crystal, space group, system, functional, remark, result
SnAu3La3Mg2, "Amm2, orthorhombic", -, MACE-MPA-0 (machine-learned potential), without LO-TO splitting, highest-frequency Γ mode without LO–TO splitting 224 1/cm
YScInN3, C2, "neutral In vacancy (site 2 of 2), 48-atom cell", r2SCAN, -, average outward breathing displacement of the defect's nearest neighbours 0.162 angstrom; maximum host-atom displacement 0.178 angstrom
Al6Ni, "R-3, rhombohedral", "(10-11) surface, 13.8 Å film", HSE06, -, work function 4.1 eV
PdW4Ta5, "P4/mmm, tetragonal", "Ta_{W}^× defect (8-fold site), 40-atom cell, from the pure elements", PET-OMAD-S (machine-learned potential), -, formation enthalpy 0.2 eV
CaMgSbI, R-3m, -, HSE12+SOC, -, calculated Eg^dir 2.785 eV; mh* (harmonic average over directions) 0.369 m0
Zn6CuHf2, "P-3m1, trigonal", "(10-10) surface, 9.2 Å film", BEEF-vdW, -, work function 4.1 eV
NbTe4, "C2/c, monoclinic", "Sn_{Nb} defect, 1 in 6", HSE06, doubtful: it includes the strain energy of another functional's geometry, substitutional energy 2.9 eV
SrYZn2Ga2, C2/m, "La substituting for Sr, 1 in 4", r2SCAN, -, mean density of states in a window of roughly ±0.4 eV centred on EF 0.382 states/eV per atom